According to PET-MAD-S 1.6 (machine-learned potential), monoclinic Mo3WSb6 (Cm, #8) has a K_0 of 92 GPa.
As measured, undoped SiC (4H, P63mc) has a band gap of 3.2 eV (indirect). At the LMBJ level, the point defect S_C (site 2 of 5) in trigonal carborundum (SiC) (P3m1, #156) (1 out of 20) (remark: doubtful: the cell, or its vacuum, may be too small for this result) shows a calculated width of the largest electronic gap close to E_F of 0.838 eV and a calculated energy separation between the highest filled and lowest empty states of 0.838 eV.
According to optB88-vdW, the neutral point defect Mg_Ca (next to 3 Ag, 6 Ca and 5 Mg) in monoclinic Ca3Mg2Ag (C2/m, #12) (simulation box of 36 atoms) has a mean density of states in a window of roughly ±0.4 eV centred on E_F of 0.718 states/eV per atom.
According to r2SCAN, In substituting for Cd (site 5 of 5) in Cd5HgSe5Te (Cm) (1 in 15) has a calculated width of the largest electronic gap close to E_F of 0.381 eV and a calculated energy separation between the highest filled and lowest empty states of 0.000 eV.
According to PET-OMat-S (machine-learned potential), a 2D sheet of rhombohedral HfZrTaSe6 (R3, #146) (1 ML) (remark: doubtful: it includes the strain energy of another functional's geometry) has a formation energy per atom of -1.14 eV per atom.
At the r2SCAN level, a (100) slab of monoclinic cobalt phosphoselenide (CoPSe) (P2_1/c, #14) (t_film = 5.5 Å) shows a surface energy of 0.63 J m-2.
According to r2SCAN, the (100) surface of PbTi2O5 (Pmmn) (3.7 Å film) has a surface energy of 0.62 J m-2.
At the r2SCAN level, cubic Zr3GeO8 (P-43m, #215) shows a VRH shear modulus G of 99.73 GPa, a Young's modulus (Voigt–Reuss–Hill average) of 262.4 GPa, an isotropic Poisson ratio (VRH) of 0.315, a speed of sound (longitudinal, polycrystalline) of 7.814 km s⁻¹, a polycrystalline transverse sound velocity of 4.058 km s⁻¹ and an elastic-constant Debye temperature T_D of 611.0 K.
According to PBEsol, the point defect Au_Rh in cubic Zr6RhSn (Pm-3, #200) (1 out of 4) has a mean density of states in a window of roughly ±0.4 eV centred on E_F of 1.032 states/eV per atom.
According to PET-OMat-S (machine-learned potential), the neutral point defect V_Mo (site 2 of 2) in trigonal Ta2Mo2S7Te (P3m1, #156) (36-atom cell, μ_i = μ_i(pure element)) (remark: doubtful: it includes the strain energy of another functional's geometry) has a defect formation enthalpy ΔH_f of 6.03 eV.
According to PET-OMAD-S (machine-learned potential), orthorhombic Li4CuNBr2 (Immm, #71) has a volume per atom of 17.0 Å3/atom.
At the mBEEF level, Ti substituting for V (site 2 of 2) in YInV2O8 (I-4m2) (1 in 8) (remark: doubtful: it includes the strain energy of another functional's geometry) shows an energy of substitution of 1.06 eV.